Computed values

At the PBEsol level, GeHf2N4 (space group I-42d) (uniaxial [001] strain of +1.2%) shows a lowest Γ-point phonon frequency excluding acoustic modes (imaginary reported as negative) of 76.95 cm⁻¹, an ε_∞ (isotropic average) of 7.750, a directionally averaged long-wavelength refractive index of 2.784 and a birefringence n_∥ − n_⊥ relative to the optic axis of 0.126.

At the r²SCAN level, Mg2CdZnSe4 (space group Cm) (+0.8% biaxial strain in the (001) plane) shows a cell volume per atom of 26 Å3/atom.

At the r²SCAN level, Ir2Mn (space group Cmmm) shows a cell volume per atom of 14 Å3/atom.

According to HSE06, AlAs3In3Sb (space group Pmm2) has a calculated minimum vertical band gap of 0.517 eV.